Simulation summary

With DD-RSH-CAM, we obtain for Au on Ga's site in CuAu-ordered GaAlAs2 (P-4m2) (an ordered alloy) a distance from the Au atom to its nearest neighbour, As (charge -2) of 2.51 Å and a displacement of the Au atom from the lattice site (charge -2) of 0.05 Å.

Calculations on a gold dopant on a gallium site (Au(Ga)) in GaAs with DD-RSH-CAM (remark: this charge state isn't settled) yield a distance from the Au atom to its nearest neighbour, As (charge +1) of 2.46 Å and a displacement of the Au atom from the lattice site (charge +1) of 0.09 Å.